InCu4Sr2Ge3 (P-4m2)
functional: PBEsol
density of states within about 0.4 eV of the Fermi level: 0.429 states/eV per atom

NiPdPt3Fe5(110) surface (P4mm), d_slab = 7.5 Å
functional: PBEsol
density of states within about 0.2 eV of the Fermi level: 1.038 states/eV per atom
spin polarisation near the Fermi level: -58.70 %
largest spin moment on one atom: 3.154 μB

MgO2 (Pa-3), Na substituting for Mg, 1 in 16
functional: r²SCAN+D3(BJ)-ATM
substitution energy: 4.42 eV

Pt4Mo (I4/m)
functional: HISS
calculated band gap: 0.00 eV

InGaTe (P3m1), (11-20) surface, 6.2 Å film
functional: r2SCAN
work function: 3.77 eV

IrFe3Sc2 (R-3m)
functional: PBEsol
density of states within about 0.4 eV of the Fermi level: 0.911 states/eV per atom
spin polarisation near the Fermi level: -12.53 %
largest spin moment on one atom: 1.805 μB

PtNiSr6 (P312)
functional: vdW-DF3-opt1
remark: doubtful: the average over energy may be far from the value at the Fermi level itself, and can even change the other way
density of states within about 0.4 eV of the Fermi level: 0.631 states/eV per atom

CrMoWC3 (P3m1), neutral Cr vacancy, 24-site supercell
functional: r2SCAN
mean outward shift of the defect site's first shell of neighbours: 0.104 Å
largest shift of a host atom: 0.110 Å